Computed values

crystal & space group & theory & calculated band gap E_g [eV] \\
\hline
Rb3SnS3 & C2/m & HSE06 & 3.11 \\